Simulation summary

When LaY$_{3}$S$_{6}$ (P2$_{1}$/m) is calculated with r2SCAN, the electrons per atom (filled shells, La 5d) is 1.7, the electrons per atom (filled shells, La 4f) is 0.2, the band centre from the valence band top (filled shells, La 4f) is -1.65 eV, the electrons per atom (filled shells, Y 4d) is 1.7, the electrons per atom (filled shells, S 3p) is 4.8 and the band centre from the valence band top (filled shells, S 3p) is -2.11 eV.
We ran r2SCAN on ThNi$_{2}$Ge$_{2}$ (I4/mmm) and found that its reflectance (450 nm) is 40 %, its reflectance (550 nm) is 46 %, its reflectance (633 nm) is 47 % and its reflectance (650 nm) is 47 %.
We ran r2SCAN on Sc$_{2}$NpO$_{6}$ (P4$_{2}$/mnm) and found that its bulk modulus is 169 GPa.
We ran r2SCAN+rVV10 on C$_{18}$H$_{18}$BNO (P$\bar{1}$) and found that its nearest neighbours (C–H) is 1.08 Å, its nearest neighbours (C–C) is 1.33 Å, its nearest neighbours (C–N) is 1.34 Å, its nearest neighbours (C–O) is 1.34 Å and its nearest neighbours (B–N) is 1.58 Å.
We ran r2SCAN on Mg3Ag4In2 (P-3m1) and found that its electrons per atom (filled shells, Ag 4d) is 9.8, its band centre from the Fermi level (filled shells, Ag 4d) is -5.61 eV, its electrons per atom (filled shells, In 5s) is 1.5, its band centre from the Fermi level (filled shells, In 5s) is -6.21 eV, its electrons per atom (filled shells, In 5p) is 3.3 and its band centre from the Fermi level (filled shells, In 5p) is -3.08 eV.
When C$_{12}$H$_{36}$Br$_{8}$N$_{6}$O$_{2}$Pd$_{3}$ (P$\bar{1}$) is calculated with r2SCAN+rVV10, the field gradient Vzz (O) is -14.1 ×10²¹ V/m², the field gradient's asymmetry (O) is 0.81, the quadrupole coupling size (O) is 8.72 MHz and the highest NQR line (O) is 2.38 MHz.
We ran HSE06 on TlCu$_{2}$InS$_{4}$ (I$\bar{4}$) and found that its computed band gap is 0.48 eV.
When InSn (P4/mmm) is calculated with r2SCAN, the electrons per atom (filled shells, Sn 5p) is 2.3 and the band centre from the Fermi level (filled shells, Sn 5p) is -3.12 eV.
When BaPd(SeO$_{3}$)$_{2}$ (C2/c) is calculated with r2SCAN, the gap slope with pressure is -5.3 meV/GPa, the computed gap slope with log volume is 0.19 eV, the computed least direct gap slope with log volume is 0.09 eV and the hydrostatic bulk modulus is 35.4 GPa.
When BaCaAsI (R3m) is calculated with r2SCAN+rVV10, the nearest neighbours (Ca–As) is 2.97 Å, the nearest neighbours (Ba–As) is 3.19 Å and the nearest neighbours (Ca–I) is 3.43 Å.
We ran r2SCAN+rVV10 on C$_{4}$H$_{8}$Li$_{2}$N$_{8}$O$_{10}$ (P$\bar{1}$) and found that its electron mass (along a) is 2.4 m_e.
We ran r2SCAN+rVV10 on La6Ge2Te3Se (C2/m) and found that its nearest neighbours (La–Ge) is 2.99 Å, its nearest neighbours (La–Se) is 3.10 Å and its nearest neighbours (La–Te) is 3.25 Å.
We ran r2SCAN on Y2Au3Sn2 (R-3m) and found that its formation energy is -0.78 eV per atom.
When Li2CeThSe4 (P2/m) is calculated with r2SCAN, the net magnetic moment is 0.00 μB per atom.
When TaAuAl (I4mm) is calculated with r2SCAN, the states at Fermi level with spin-orbit coupling is 0.54 per eV per atom.
When Li3Ru2O6 (C2/m) is calculated with r2SCAN, the net magnetic moment is 0.00 μB per atom.